Computed values

beta-Ga2O3 (C2/m), W on Ga's site, octahedral Ga site, charge +2, 1 unpaired electron / r2SCAN meta-GGA / minimum tungsten–oxygen separation r_min 1.91 Å / k_stretch(W–O) for the nearest O 12.2 eV/Å² / interatomic distance r(W–O) to the 2nd through 3rd closest O atoms 1.94 Å / W–O stretching force constant for the 2nd to 3rd nearest O atoms 14.3 eV/Å² / interatomic distance r(W–O) to the 4th closest O atom 1.95 Å / k_stretch(W–O) for the 4th nearest O 9.7 eV/Å²